Within HSE06 hybrid DFT, Ga on Mg's site next to Ga on Mg's site in MgO (Fm-3m) (charge -1, spin 1/2, about C2h symmetry, nucleus: Mg with 6 O at 2.01 to 2.12 Å, 4.24 Å from the atom with the most spin, mean of 4 alike) (remark: this charge is never the stable one) is found to have a ²⁵Mg NQCC of -4.44 MHz, a quadrupole asymmetry parameter of 0.11, a spin-up minus spin-down electron count in the atom's Voronoi cell of 0.004 electrons, a spin-up minus spin-down s occupation in the atom's PAW sphere of 0.001 electrons and a p-orbital spin population in the atom's PAW sphere of 0.001 electrons.